Computed values

Formula & Space group & Case & Method & Remark & Result \\
\hline
MgNiO$_2$(11-20) surface & R-3m, No. 166 & 8.9 Å film & rigid-ion Morse (force field) & - & γ$_{surf}$ 2.0 J/m^2 \\
LiTa$_2$S$_4$ & P-3m1, No. 164 & two-dimensional (2D) nanosheet, 1 layer & r2SCAN meta-GGA & - & vacuum work function 5.9 eV \\
PdSn4 & Ccce & (110) surface, 8.6 Å film & revPBE & - & γ$_{surf}$ 0.5 J/m^2 \\
gray tin (Sn) & - & - & DFT-LDA & doubtful & DOS within ~0.2 eV of E$_F$ 0.107 states/eV per atom \\
GaAlP$_2$ & R3m, No. 160 & neutral $\mathrm{Ga_{Al}}$ defect, 28-atom cell & r2SCAN meta-GGA & - & avg. 1NN radial relaxation around the defect (+ outward, − inward) -0.008 Å; displacement d$_{max}$ of the most displaced host atom 0.016 Å \\
In3Ga2P4As & Imm2 & (010) surface, 8.1 Å film & r2SCAN meta-GGA & - & E$_{vac}$ − E$_{VBM}$ 5.2 eV \\
FeCo6 & R-3m & (11-20) surface, 6.1 Å film & GGA-PBEsol & - & magnetization M 1.8 Bohr magnetons per atom \\
GeSi2 & Cm & Ga substituting for Ge (site 1 of 3), 25% Ga & r2SCAN meta-GGA & - & calculated largest eigenvalue gap in the neighborhood of the Fermi level 0.465 eV; calculated highest occupied to lowest unoccupied eigenvalue gap 0.000 eV \\